Computed values

compound, symmetry, case, theory, remark, result
La2RhIn8, P4/mmm, -, WC, -, density of states within about 0.4 eV of the Fermi level 0.439 states/eV per atom
SrCd6ZnAg3, Amm2, under 2 GPa, r2SCAN+D3(BJ)-ATM, -, density of states within about 0.4 eV of the Fermi level 0.374 states/eV per atom
Ga5Al3N5As3, Pm, -, DFT-PBEsol, -, density of states within about 0.4 eV of the Fermi level 0.202 states/eV per atom
Fe6In2SnPb3, Imm2, under 3 GPa, DFT-PBEsol, "not the ground state; doubtful: the average over energy may be far from the value at the Fermi level itself, and can even change the other way", density of states within about 0.4 eV of the Fermi level 0.707 states/eV per atom
WTiSn2Se8, C2/m, -, DFT (LDA), -, density of states within about 0.4 eV of the Fermi level 0.517 states/eV per atom
FeCoNi6, Cmcm, -0.5% (010) biaxial strain, DFT-HSE06, -, density of states within about 0.4 eV of the Fermi level 0.330 states/eV per atom; spin polarisation near the Fermi level -38.71 %; largest spin moment on one atom 3.393 μB
ZrSeTe, P-1, using the ReSeTe cell parameters, r2SCAN+D3(BJ), -, density of states within about 0.4 eV of the Fermi level 0.363 states/eV per atom
Ga3Al3N5P, Pmm2, "-1.5% [010] uniaxial strain, lateral dimensions fixed", DFT (LDA), -, density of states within about 0.4 eV of the Fermi level 0.043 states/eV per atom
Hf4Ta4MnFe7, P-43m, -, r2SCAN+SOC, -, "density of states within about 0.4 eV of the Fermi level 0.541 states/eV per atom; largest spin moment on one atom 1.168 μB; largest orbital moment on one atom, in size 0.024 μB"
BaLuP2O8, P-3m1, under 4 GPa, DFT-PBEsol, -, density of states within about 0.4 eV of the Fermi level 0.731 states/eV per atom
Hf4PtSe5Te5, P3m1, -, rMS-RPBEl, -, density of states within about 0.4 eV of the Fermi level 0.217 states/eV per atom
NiGaF6, R-3, spin-unpolarized, DFT-PBEsol, -, density of states within about 0.4 eV of the Fermi level 0.602 states/eV per atom; energy relative to the ferromagnetic start 211.5 meV per Ni atom
NiSi, C2, -, LAK, -, density of states within about 0.4 eV of the Fermi level 0.360 states/eV per atom
Ni2GeS4, Fd-3m, +3% (001) biaxial strain, DFT-HSE06, "doubtful: the cells may differ in a second way, such as a distortion that only some of them made, so their differences needn't come from the stated change", "density of states within about 0.4 eV of the Fermi level 0.390 states/eV per atom; energy relative to the unstrained cell -24.02 meV/atom; mean in-plane stress, positive in tension -2.484 GPa"
BaSr3Cd4Bi4S2, Amm2, under 3 GPa, DFT-PBEsol, doubtful, density of states within about 0.4 eV of the Fermi level 0.310 states/eV per atom
Ca2In, Pnma, -, LAK, -, density of states within about 0.4 eV of the Fermi level 0.710 states/eV per atom
Nb2MoWPt2Al10, Fmm2, -, DFT-PBEsol, -, density of states within about 0.4 eV of the Fermi level 0.448 states/eV per atom
TaIrP, Pnma, -, MS-PBEl, -, density of states within about 0.4 eV of the Fermi level 0.637 states/eV per atom
Mg2PdAu3Zn10, Cm, -, DFT-HSE06, -, density of states within about 0.4 eV of the Fermi level 0.243 states/eV per atom
Pd2TeSe3, Pc, -, rev-vdW-DF2, -, density of states within about 0.4 eV of the Fermi level 0.583 states/eV per atom
Y6AsS4, Cmcm, -, DFT-HSE06, -, density of states within about 0.4 eV of the Fermi level 0.451 states/eV per atom
AgAuCu4, C2/m, -, DFT-PBEsol, -, density of states within about 0.4 eV of the Fermi level 0.283 states/eV per atom
CTe2 (carbon ditelluride), Ibam, under 6 GPa, r2SCAN+D3(BJ), -, density of states within about 0.4 eV of the Fermi level 0.381 states/eV per atom
HfW4Se10, P-3m1, -, rSCAN, -, density of states within about 0.4 eV of the Fermi level 0.429 states/eV per atom
TaV3Cu2, Pm, -, DFT-r2SCAN, -, density of states within about 0.4 eV of the Fermi level 0.852 states/eV per atom
Au3AgBi2In2, Cm, -, DFT-PBEsol, -, density of states within about 0.4 eV of the Fermi level 0.382 states/eV per atom; energy relative to the Pmmm order -52.26 meV/atom
CoRuNi2Cu8, I4/mmm, -, DFT-r2SCAN, -, density of states within about 0.4 eV of the Fermi level 0.696 states/eV per atom; spin polarisation near the Fermi level -11.54 %; shear modulus (Hill average) 58.30 GPa; Young's modulus (Hill average) 158.2 GPa; elastic constant C11 211.0 GPa; elastic constant C12 176.7 GPa
MnNi2Zn, R-3m, -, SOGGA11, not the ground state, density of states within about 0.4 eV of the Fermi level 0.762 states/eV per atom; largest spin moment on one atom 3.234 μB
La2CoIr3B4C2, P42/mcm, -, DFT-PBEsol, -, density of states within about 0.4 eV of the Fermi level 0.542 states/eV per atom; energy relative to the C222 order -0.696 meV/atom
V2Mo2SeTe7, P3m1, using the W2Mo2SeTe7 cell parameters, DFT (LDA), -, density of states within about 0.4 eV of the Fermi level 0.493 states/eV per atom; spin polarisation near the Fermi level -4.77 %; largest spin moment on one atom 0.676 μB
Al5Cd, Pmma, using the Al5Zn cell parameters, DFT-r2SCAN, -, density of states within about 0.4 eV of the Fermi level 0.335 states/eV per atom
RbVS2O8, C2/m, using the KVS2O8 cell parameters, DFT-PBEsol, -, density of states within about 0.4 eV of the Fermi level 0.267 states/eV per atom; spin polarisation near the Fermi level 100 %; largest spin moment on one atom 1.843 μB